{"compound": "La4Sc4PSe10Br", "space_group": "P1", "system": "(011) surface", "method": "r2SCAN", "E_surf [J m⁻²]": 0.60}
{"compound": "Zr7Mo5C12", "space_group": "P-62m", "system": "(11-21) surface", "method": "r2SCAN", "E_surf [J m⁻²]": 2.65}
{"compound": "Rh3In5SiTe", "space_group": "Fmm2, orthorhombic", "system": "(331)-oriented surface", "method": "PBEsol", "E_surf [J m⁻²]": 1.12}
{"compound": "Rb2Ga2Se3", "space_group": "C2/m", "system": "(110) surface", "method": "r²SCAN+rVV10", "E_surf [J m⁻²]": 0.43}
{"compound": "TaWPt2", "space_group": "I-4m2", "system": "(001) surface", "method": "r2SCAN", "E_surf [J m⁻²]": 2.38}
{"compound": "SiO2", "space_group": "P212121, orthorhombic", "system": "(012)-oriented surface", "lab value": "SiO2 (amorphous, fused silica): mean surface energy = 0.3 J/m² (approximate, solid-vapour)", "method": "r2SCAN", "E_surf [J m⁻²]": 2.24}
{"compound": "Ti2TcFe", "space_group": "R-3m, rhombohedral", "system": "(01-15)-oriented surface", "method": "r2SCAN", "E_surf [J m⁻²]": 2.66}
{"compound": "Ni5ZnIn2N2", "space_group": "I4/mmm, tetragonal", "system": "(103)-oriented surface, spin polarization neglected", "method": "r2SCAN", "remark": "perhaps lowered by a distortion", "E_surf [J m⁻²]": 0.70}
{"compound": "Ta4Co2N", "space_group": "Fd-3m, cubic", "system": "(110)-oriented surface", "method": "r2SCAN", "E_surf [J m⁻²]": 3.03}
{"compound": "Y2RuTe2", "space_group": "P-3m1, trigonal", "system": "(01-12)-oriented surface", "method": "r²SCAN+rVV10", "remark": "perhaps lowered by a distortion", "E_surf [J m⁻²]": 0.41}
{"compound": "Se5S", "space_group": "P1", "system": "(2-10) surface", "method": "r²SCAN+rVV10", "E_surf [J m⁻²]": 0.21}
{"compound": "PbZrO3", "space_group": "R3c", "system": "(02-21) surface", "method": "r2SCAN", "E_surf [J m⁻²]": 1.08}
{"compound": "rock salt BaS", "space_group": "Fm-3m, cubic", "system": "(100)-oriented surface", "method": "r²SCAN+rVV10", "E_surf [J m⁻²]": 0.47}
{"compound": "V2W", "space_group": "I4/mmm, tetragonal", "system": "(001)-oriented surface", "method": "r2SCAN", "E_surf [J m⁻²]": 2.97}
{"compound": "Ca3Ru2O7", "space_group": "Cmc21, orthorhombic", "system": "(100)-oriented surface", "method": "r²SCAN+rVV10", "E_surf [J m⁻²]": 1.04}
{"compound": "NaCuZnSiS4", "space_group": "I-4", "system": "(101) surface", "method": "r2SCAN", "remark": "may be polar", "E_surf [J m⁻²]": 0.42}